Calculated properties

HSE06 predicts that As on O's site in monoclinic HfO2 [P21/c] (on the O site with 3 Hf neighbours at a mean 2.08 Å, net spin 1 μB at charge 0 and 0 μB at charge -1) (remark: one charge is never the lowest (negative U); the host also self-traps holes; such energies were too low in their lab check) has a vertical optical emission energy, defect to valence band, charge -1 before capture of 2.55 eV and a vertical photoionization energy for hole emission from charge state 0 of 4.43 eV.